β-Si3N4(0001) surface terminated with 6.0 OH nm⁻² and 6.0 NH nm⁻², reaction O-H* + Hf(MeCp)2Me2 → O-Hf(MeCp)2Me* + CH4 (Hf(MeCp)2Me2 = dimethylbis(methylcyclopentadienyl)hafnium), 1.50 nm² cell, gas at 10 Pa; transition-state theory on r2SCAN+rVV10 (remark: this method missed its lab check on sticking probabilities; the slab has a lower form); Arrhenius activation energy at 250 °C, relative to the adsorbed state: 0.44 eV; log₁₀ of the Arrhenius prefactor for the surface reaction starting from the adsorbed state, in s⁻¹, at 250 °C: 12.4; log10[k(250 °C)/s⁻¹] for the adsorbed precursor state reacting: 8.2; log kb (base 10, backward reaction, s⁻¹) at 250 °C: -10.2; log10 of the reactive sticking coefficient at 250 °C: -3.2
substitutional CN on the S site in a freestanding 2H-MoS2 monolayer; rev-vdW-DF2 (remark: not checked against measurements); formation energy when neutral (from graphite, N2 gas and α-S): 3.58 eV
surface reaction CH3CHC(O)CHCHCHC* + O* ⟶ CH2CHC(O)CHCHCHC* + OH* on the Rh(111) slab; rev-vdW-DF2 (remark: the barrier may be too low, as DFT didn't follow the whole path); stretched C-H bond length in the TS geometry (bond breaking): 1.46 Å; d(H–O) at the transition state for the incipient bond: 1.13 Å; magnitude of the imaginary frequency at the transition state in the rigid-slab approximation: 914 cm⁻¹; q_Bader(ads) at the TS: -1.27 e; zero-point energy correction to the forward activation energy: -0.15 eV
a Ge vacancy near the interface of SiO2 on relaxed Si0.75Ge0.25(001), 7.9 Å into the Si0.75Ge0.25 from interface 1, at a site bonded to 1 Ge + 3 Si; TASK (remark: one site in one model; shallow levels aren't counted); most stable defect charge state with the Fermi energy at the valence-band maximum of Si0.75Ge0.25: 0.00 e; stable charge q at the Si0.75Ge0.25 conduction-band edge Fermi level position: -2 e
InGaZnO4 in a low-density amorphous state at 4.75 g/cm³, Ga atom (neighbours O at 1.86, 1.86 and 1.86 Å; H at 1.54 Å; nearest metal Zn at 3.16 Å; 1.54 Å from the defect) at an O vacancy holding two H (charge 0; as two H on metals; the missing O was bonded to 2 In, 1 Ga and 1 Zn; nearest metals Zn at 2.0 Å, Ga at 2.4 Å, In at 2.5 Å, In at 2.5 Å and Ga at 3.3 Å); HSE06 on r2SCAN geometries (remark: such values missed their lab check; a learned potential made the glass); NQCC C_Q for Ga-71: -20.2 MHz; quadrupolar asymmetry parameter ηQ: 0.61
amorphous In-Ga-Zn-O (In:Ga:Zn = 1:1:4), O atom (bonded to 1 In, 1 Ga and 1 Zn; 2.55 Å from the defect) at an O vacancy holding two H (charge +2; as one H on metal and a hydroxyl; the missing O was bonded to 2 Ga and 1 Zn; nearest metals Ga at 1.8 Å, Zn at 1.9 Å, Ga at 2.0 Å, Ga at 3.2 Å and Ga at 3.4 Å); HSE06 on r2SCAN geometries (remark: such values missed their lab check; a learned potential made the glass); ¹⁷O NMR quadrupolar coupling parameter C_Q: -4.61 MHz
a-InZnO (In:Zn = 1:5), Zn atom (neighbours O at 1.89, 2.00, 2.01 and 2.02 Å; nearest metal Zn at 2.82 Å; 2.85 Å from the defect) at interstitial H (charge 0; as H on metal; nearest metals Zn at 1.7 Å, Zn at 1.7 Å, Zn at 2.5 Å, Zn at 2.9 Å and Zn at 3.0 Å); r2SCAN (remark: a learned potential made the glass; the structure isn't a minimum in HSE06; this form is never the stable one in HSE06); s-channel spin population in the atom's projector augmented-wave sphere: -0.002 electrons; p-orbital spin population in the atom's PAW sphere: -0.002 electrons; l = 2 spin population in the atom's PAW augmentation sphere: 0.003 electrons
a-HfAl2O5, reaction Al-O + NH3 → Al-NH2 + H-O of one molecule with one Al-O bond, at one 1.79 Å bond picked as typical, with the attacked Al bonded to 4 O, and the leaving O to 1 Al and 2 Hf at angles of 120° and 128° to the bond; r2SCAN on r2SCAN+rVV10 geometries (remark: barely checked against measurements; a learned potential made the glass; other bonds change too; probably about 0.2 eV too low, to judge by coupled cluster on molecules; the search is unsure in glasses with a metal; the attacked bond doesn't fully break; a higher saddle may lie on the way); energy of the transition state with respect to the separated reactants (free molecule and glass): 2.94 eV
surface-hydroxylated m-HfO2(-111) (2.3 OH_t and 2.3 OH_br per nm²), surface O atom (bonded to H and 2 Hf, and to Hf of the adsorbate; 0.5 Å below the adsorbate-free surface's top heavy atom) beside reacted HfBr4 (split into Br3Hf (on Hf and O) and Br (on Hf)), coverage 0.76 per nm²; r2SCAN on r2SCAN+rVV10 geometries (remark: other products may be lower); atoms-in-molecules (AIM) charge on O in the ground state: -1.34 e; Q_Bader of O (final state, incl. core-hole charge): -0.85 e
gas-phase dissociation Sn(nBu)Cl3⁺ → SnCl3⁺ + nBu; ωB97M-V//ωB97X-D3(BJ) (remark: not checked against measurements); fragmentation energy at 0 K: 1.78 eV
clean C54-TiSi2(001), surface Ti atom (bonded to H and 8 Si, and to C and Pt of the adsorbate; level with the adsorbate-free surface's top heavy atom) beside reacted Pt(MeCp)Me3 (split into C3H9Pt (on Si and Ti) and C6H7 (on Ti)), coverage 0.64 per nm²; RPBE ΔSCF on r2SCAN+rVV10 geometries (remark: its lab check passed, but had no case like this; the thin slab distorts; the surface is metastable, as it has a lower form; other products may be lower); Ti 2p3/2 relative binding energy (substrate line set to zero): 0.55 eV
dangling bond on an As atom bonded to one Al, one Ga and one In, near the interface of Al2O3 with As-terminated In0.5Ga0.5As(001), 1.0 Å into the In0.5Ga0.5As from interface 2, the lower As-terminated (001) face of In0.5Ga0.5As against Al2O3, total charge 0, reaction: As-H + H2O → As-OH + H2; RPBE (remark: one path at one site in one model; an end point may not be fully relaxed; the end is hardly a minimum; more than one step, with one saddle converged; not checked against measurements); energy of the transition state relative to the final state: 0.01 eV
methylated amorphous SiO2 as a model for SiOCH, with 2.8 Si–CH3 nm⁻² and 1.4 OH nm⁻², reaction [C6H14Si]H* + RuO4 → [C6H14Si]ORuO2(OH)* at a full inhibitor layer of butyl(dimethylamino)dimethylsilane (bound by SiMe2(nBu)(NMe2) + H* → SiC6H15* + C2H7N; 0.7 per nm²), 1.45 nm² cell; r2SCAN+rVV10 (remark: one patch of a glass that a learned potential made; the slab may have a lower form); d(H–O) of the reacting pair at the TS: 1.15 Å; d(C–O) of the reacting pair at the TS: 2.62 Å; d(C–H) of the reacting pair at the TS: 1.43 Å
gas-phase dissociative electron attachment e⁻ + Ni(EtCp)H → Ni(EtCp)⁻ + H; PBE0-D3(BJ)//ωB97X-D3(BJ) (remark: not checked against measurements; a ground state's spin is unsure); thermodynamic threshold energy at 0 K: 2.15 eV
surface reaction CH3C(CH)CHC(CH2)CH3* + O* ⟶ CH3C(C)CHC(CH2)CH3* + OH* on the Ru(0001) slab; rev-vdW-DF2 (remark: this method missed its lab check); ETS − EIS, with the reactants adsorbed separately as the initial state: 1.40 eV
Mo(c-CCHCHCHCH)(CO)2(NO)* → Mo(CO)2(NO)* + c-CCHCHCHCH* on Mo(110); harmonic transition-state theory on r2SCAN+rVV10//rev-vdW-DF2 (remark: the same calculation in rev-vdW-DF2 missed its lab check on barriers; a ligand is bound by another atom than usual; the barrier may be far too high, as the path may not begin at the reactant's lowest pose; DFT didn't follow the whole path); log10 k_fwd (s⁻¹) at 200 °C: -17.3; log10 k_fwd (s⁻¹) at 300 °C: -11.6; log10 k_fwd (s⁻¹) at 400 °C: -7.6
an O vacancy near the interface of monoclinic HfO2(001) on amorphous SiO2, 2.5 Å into the monoclinic HfO2 from interface 1, at a site bonded to 4 Hf; HSE06 (remark: one site in one model; this method missed its lab check); Fermi contact coupling of 177Hf at the atom carrying the most spin, charge state -1: 42.7 MHz
reaction Al(N(CH3)2)3F* → Al(N(CH3)2)2F* + N(CH3)2* on Al-terminated γ-TiAl(110); optB88-vdW//rev-vdW-DF2 (remark: this method puts whole depositions too far uphill); energy of reaction with all species adsorbed separately: -0.51 eV
[Ru(H2PO4)(H2O)5]²⁺(aq), octahedral, doublet, ligand bound by 1 phosphoryl O, protonated at phosphoryl O ×2; ligand, in any protonation state: phosphate; ωB97M-V/SMD//B3LYP-D4 with no outer waters; Wiberg bond order from Ru to the ligand's phosphoryl O: 0.50; min. Ru–O(aqua) Wiberg bond order (WBO): 0.34; greatest Ru–Ow Wiberg index among the water ligands: 0.40
intermediate in the gas-phase ligand-exchange reaction HfF4 + SiH2Cl2 → HfHF3 + SiHCl2F, singlet, with both the old and the new bonds; PBE0-D3(BJ)//ωB97X-D3(BJ) (remark: not checked against measurements); H(298 K) − ΣH(free reactants, 298 K): 64.3 kJ/mol
O-site N dopant in a-In2O3, at an O site originally bonded to In at 2.02 Å, In at 2.10 Å, In at 2.16 Å; DD-PBE0 (remark: a learned potential made the glass; not checked against measurements, and a related check on crystals missed; a single hole may be bound too weakly; one site in one model); (0/+) thermodynamic transition level below the conduction band edge: 0.76 eV; (−/0) thermodynamic transition level below the conduction band edge: 0.16 eV; (0/+) thermodynamic transition level above the valence band edge: 1.99 eV; (−/0) thermodynamic transition level above the valence band edge: 2.60 eV
the (0001) twin boundary in WC-type TaN; r2SCAN (remark: not checked against measurements); grain-boundary energy γGB: 0.287 J m-2; excess volume divided by interface area, δV: -0.07 Å
gaseous BH3(thf), name: trihydrido(tetrahydrofuran)boron; binary-encounter-Bethe (BEB) theory on Hartree-Fock orbitals with an ωB97M-V threshold (remark: not checked against measurements); total cross section for ionization by electron impact at 12 eV: 0.353 Å²; total cross section for ionization by electron impact at 15 eV: 1.46 Å²; total cross section for ionization by electron impact at 20 eV: 4.26 Å²; total cross section for ionization by electron impact at 30 eV: 8.88 Å²; total cross section for ionization by electron impact at 50 eV: 12.9 Å²; total cross section for ionization by electron impact at 70 eV: 13.9 Å²
fragmentation of adsorbed SiH3SiH2 into SiH3 and SiH2 adspecies on Si-terminated t-WSi2(112); optB88-vdW//rev-vdW-DF2 (remark: not checked against measurements); energy of reaction with all species adsorbed separately: -0.47 eV
amorphous In-Ga-Zn-O (In:Ga:Zn = 3:1:2), Ga atom (bonded to 4 O; to 5 O without the defect; 2.33 Å from the defect) at an O vacancy holding one H (charge +1; as H on metal; the missing O was bonded to 2 In, 1 Ga and 1 Zn; nearest metals Zn at 2.0 Å, In at 2.1 Å, Ga at 2.3 Å, In at 2.5 Å and Zn at 3.2 Å); LAK on r2SCAN geometries (remark: such values missed their lab check; a learned potential made the glass); NQCC C_Q for Ga-71: 18.5 MHz
NiAl in Pm-3m, (110) surface; r2SCAN+rVV10//rev-vdW-DF2 (remark: not checked against measurements); γ_surf: 2.02 J m-2
polar o-phase HfO2 with Ce replacing 6.25% of the cations plane by plane, in adjacent cation planes normal to its b axis, stress-free, Hf30Ce2O64 cell, single domain, axis 1 the long one and 3 along the polarization as counted from fluorite; LDA (remark: not checked against measurements); C11: 415 GPa; C22: 409 GPa; C33: 389 GPa; C23: 141 GPa; C13: 135 GPa; C12: 171 GPa
body-centered cubic Nb, Co(Nb)–V(Nb) pair, in the lowest form on its migration path; r2SCAN (remark: the same calculation in PBEsol missed its lab check); relaxation volume: -15.3 Å³
ZrSiO4 in I41/amd, #141, V(Zr) defect, in its lowest form at each charge; HSE06 (remark: a doubtful state; not checked against measurements); minimum principal component of the elastic dipole tensor, charge state -4, Fermi level at the valence band maximum (positive for expansion): 18.1 eV; middle eigenvalue of the elastic dipole tensor, charge state -4, EF at the valence band maximum (positive for lattice expansion): 18.1 eV; largest principal elastic dipole component, q = -4, Fermi level referenced to and set at the VBM (positive sign for lattice dilation): 27.4 eV
hexagonal GaN, boron hopping between interstitial positions, path: the lowest for long-range travel within one plane, charge +3; r2SCAN (remark: a rival form or path lies close; not checked against measurements); migration energy Em at ΔV/V0 = -1.5% (hydrostatic): 1.258 eV; migration energy Em at ΔV/V0 = +1.5% (hydrostatic): 1.214 eV; hopping barrier for (001) biaxial strain of -2%: 1.357 eV; hopping barrier for (001) biaxial strain of +2%: 1.132 eV; diffusion barrier for the most favourable orientation under uniaxial [100] loading, strain -1%: 1.205 eV; diffusion barrier for the most favourable orientation under uniaxial [100] loading, strain +1%: 1.174 eV
BN in P63mc, #186, I3 stacking fault, also called T2, on the (0001) plane; PBEsol on r2SCAN geometries; change in electron potential energy across the fault in the direction of the cation face: -0.091 eV
the gas-phase dissociative ionization e⁻ + CF3OCF=CF2 → CF2OCFCF2 + F⁺ + 2 e⁻, parent molecule: perfluoro(methyl vinyl ether); ωB97M-V//ωB97X-D3(BJ); thermodynamic threshold energy at 0 K: 22.93 eV